crystal, system, functional, remark, result
"fluorinated monoclinic ZrO2(-111), with 18.0 F per nm²", "top Zr atom (originally bonded to 6 F; already out on the surface, 6.4 Å from its lattice site) carrying 4 Cl (the surface has 4 F fewer), in a rebuilt form of the surface, 1.33 nm² cell", r2SCAN+rVV10, "a state may be metastable; the surface has many rebuilt forms, and lower ones may exist; the surface is metastable, as it has a lower form", "Bader charge q of the zirconium atom 2.50 e; total Bader charge of the ligands -2.39 e; Δz of the Zr atom (positive outward) 0.15 angstrom; shortest Zr–surface bond length 2.20 angstrom; CN of Zr to the surface (remaining bonds, excluding ligands) 2"
β-ZrF4(100) with one added ZrF4 unit, "added Zr atom (originally bonded to 6 F) carrying 1 acnac (the surface has 1 F fewer; acnac = 4-iminopent-2-en-2-olate), 1.54 nm² cell", r2SCAN+rVV10, -, "Bader charge q of the zirconium atom 2.79 e; total Bader charge of the ligands -0.46 e; Δz of the Zr atom (positive outward) 0.14 angstrom; shortest Zr–surface bond length 2.11 angstrom; CN of Zr to the surface (remaining bonds, excluding ligands) 4"
paraguanajuatite (Bi2Se3), Zr on the Bi site, r2SCAN+rVV10, -, QTAIM charge of the Zr atom with the defect in the +1 charge state 2.03 e